First-principles data

* Hf1 Si2 in No. 63, N interstitial adjacent to a Si vacancy (Nᵢ–V_Si), vacant Si 4c position whose closest neighbor is Si, 2.39 Å away: LAK + defect scattering theory (remark: not checked against measurements) direction-averaged residual resistivity per atomic percent in the dilute limit 58.1 μΩ cm per at.%
* monoclinic ZrO₂, Pt-on-Zr substitution (Pt_Zr), total spin moment of 1 μB in the -1 charge state and 0 μB in the -2 charge state, with a metastable structure in the -2 charge state: DD-r2SCAN (remark: one charge is never the lowest (negative U)) ΔQ (-1/-2) 2.79 amu^½ Å, largest single-atom relaxation between charge states -1 and -2 0.40 angstrom
* 4H-SiC (P63mc) at a substitutional Tl doping level of 7.6×10²⁰/cm³ (1.56% of C lattice sites), ordered array of neutral impurities on hexagonal (h) sites, 4 nearest-neighbor Si, pure host's r2SCAN lattice, local symmetry 3m, spin-orbit coupling neglected: DFT-r2SCAN (remark: not checked against measurements; another form is close in energy, and other methods may prefer it) total magnetization per dopant atom 1 μ_B, local magnetic moment of Tl 0.21 μ_B, magnetic moment on the atoms neighboring Tl 0.18 μ_B
* a-InGaZnO₄ with 6.9 surface OH sites per nm², band of the O-H stretch of hydrogen-bonded OH bonded to Ga (one mode per cell) at the reacting site before the step O-ZrCl3* + H2O → O-ZrCl2(OH)* + HCl (earlier: ZrCl4 binds at O-H and loses Cl as HCl), cell area 1.2 nm²: r2SCAN+rVV10 (remark: not checked against measurements; one small patch, and a learned potential made the glass; other bonds also changed, which the equation doesn't show) out-of-plane IR intensity per cell 1.1 km/mol
* the reaction CH3C(C)NCCHN* → CH3C(C)NC* + HCN* on Al/Co-terminated CoAl(110) precovered with 14.3 Al per nm², 0.91 nm² cell: RPBE//rev-vdW-DF2 (remark: the barrier may be too high, as the path starts above the reactants' lowest state; the surface itself rearranges; the barrier may be too low, as DFT didn't follow the whole path) reverse activation barrier from the separately adsorbed products 1.06 eV, transition-state destabilization relative to the clean surface, both energies referenced to the gas (positive = less stable) 0.67 eV
* alpha-Al₂O₃ in No. 167, Zn-on-Al substitution adjacent to an Al vacancy (Zn_Al–V_Al), charge -1, spin 3/2, about C1 symmetry, nucleus: O with 3 Al at 1.82 to 2.01 Å and 1 Zn at 2.13 Å, 5.6 Å from the atom with the most spin: DD-PBE0 on HSE06 geometries (remark: the ground state is unsure) isotropic part of the ¹⁷O hyperfine tensor -8.81 MHz, electron–nuclear dipolar coupling constant T for ¹⁷O (A∥ = A_iso + 2T) -5.31 MHz, ¹⁷O C_Q 2.45 MHz, N↑ − N↓ in the atom's Voronoi cell 0.089 electrons
* amorphous Ga₂O₃, Ga atom (bonded to 4 O; to 5 O without the defect; 2.20 Å from the defect) at an O vacancy (charge +2; the missing O was bonded to 3 Ga; nearest metals Ga at 1.9 Å, Ga at 2.2 Å, Ga at 2.9 Å, Ga at 3.0 Å and Ga at 3.2 Å): DFT-r2SCAN (remark: such values missed their lab check; a learned potential made the glass; includes a lasting rearrangement of the glass) ⁷¹Ga NMR quadrupolar coupling parameter C_Q 18.7 MHz, quadrupolar asymmetry parameter η_Q 0.25
* amorphous ternary oxide containing gallium and zinc in a mole ratio of 1 to 1, O atom (bonded to 2 Ga and 1 Zn at 1.86 to 1.96 Å), pristine structure from quench run 7: HSE06 on r2SCAN geometries (remark: such values missed their lab check; a learned potential made the glass) ¹⁷O quadrupole coupling constant (C_Q) 5.52 MHz
* adsorbate-free W(110), band of the Mo-Cl stretch of Cl bonded to Mo and W (one mode per cell) at the reacting site after the step MoCl4* → MoCl3* + Cl* (earlier: MoCl5 dissociates at its bond to Cl), cell area 1.1 nm²: r2SCAN+rVV10 (remark: such values missed their lab check in r2SCAN+rVV10; the product may have lower forms) harmonic vibrational frequency 319 cm⁻¹
* pristine InP(110) surface, reaction MeOH → OMe* + H* (dissociative adsorption), 1.47 nm² surface cell: transition-state theory on rev-vdW-DF2//r2SCAN+rVV10 (remark: r2SCAN+rVV10 missed its lab check on barriers) common logarithm of the rate constant in s⁻¹ for the adsorbed reactant to cross the barrier at 300 °C 1.9, common logarithm of the rate constant in s⁻¹ for the adsorbed reactant to cross the barrier at 400 °C 3.5
* amorphous In-Ga-Zn oxide (In:Ga:Zn = 1:1:2), Ga atom (bonded to 4 O; 3.60 Å from the defect) at interstitial H (charge -1; as H on metal; nearest metals Zn at 1.6 Å, Ga at 1.8 Å, Zn at 2.9 Å, Ga at 3.0 Å and Ga at 3.3 Å): DFT-r2SCAN (remark: such values missed their lab check; a learned potential made the glass; usually not the lowest form at this charge; includes a lasting rearrangement of the glass) ⁷¹Ga NMR quadrupolar coupling parameter C_Q -11.5 MHz, quadrupolar asymmetry parameter η_Q 0.60
* the aqueous reaction HCl + Cd(OH)(SeH)(H2O)2 → CdCl(OH)(H2O)2 + SeH2, undissociated molecules at 1 mol/L in pure water, no explicit solvent: ωB97M-V/SMD//B3LYP-D4 (remark: checked against only a few measurements) Δ_rG(25 °C) -28.9 kJ mol⁻¹, electronic reaction energy ΔE -26.3 kJ mol⁻¹
* wurtzite GaN with Ca on 8.33% of the cation sites and Si on 8.33% of the cation sites, (0001) film at 0% biaxial strain, one quasi-random Ga40Ca4Si4N48 cell, uniform polarization reversal through the layered hexagonal structure: DFT-PBEsol (remark: not checked against measurements) activation barrier for ferroelectric switching 515.6 meV per formula unit, energy of the switched state relative to the initial state, with the dopant sites unchanged 0.7 meV per formula unit, P_s = ΔP/2 along the c axis 132.1 μC/cm2
* amorphous ternary oxide containing indium and gallium in a mole ratio of 1 to 2, Ga atom (with a share of the trapped electrons; neighbours O at 1.84, 1.92 and 1.93 Å; nearest metal In at 2.60 Å; 3.58 Å from the defect) at interstitial H (charge -1; as a hydroxyl; nearest metals Ga at 2.4 Å, Ga at 2.5 Å, Ga at 2.6 Å, Ga at 2.6 Å and In at 2.8 Å): DFT-r2SCAN (remark: such values missed their lab check; a learned potential made the glass; metals trap two of the electrons, and in HSE06 such forms are almost never as stable as charge +1; includes a lasting rearrangement of the glass) ⁷¹Ga NMR quadrupolar coupling parameter C_Q -21.0 MHz, quadrupolar asymmetry parameter η_Q 0.33
* cubic La₂O₃ in No. 206, Ca-on-La substitution (Ca_La), substitutional on Wyckoff letter d (multiplicity 24), surrounded by 6 oxygen atoms averaging 2.45 Å away: r2SCAN with HSE06 band edges (remark: r2SCAN misplaces the host's 4f levels; the host's gap may be too narrow; the carriers probably lie mostly on the host's atoms; this method missed its lab check) (−1/+1) charge transition level above the VBM 0.88 eV, (−1/+1) charge transition level below the CBM 4.04 eV
* coherent, periodic (001) multilayer of perovskite-phase BaTiO₃ and BaZrO₃, 2 and 2 cation planes in turn, stress-free, space group Pnc2, pseudocubic axes a ≤ b, single domain at 0 K and fixed strain: r2SCAN+rVV10 with PBEsol's Born charges and ε∞ (remark: this method missed its lab check; the cell is polar, so this may be a frozen ferroelectric's response) lowest principal static dielectric constant 28.1, intermediate principal component of the diagonalized static dielectric tensor 33.6, largest principal static dielectric constant 55.1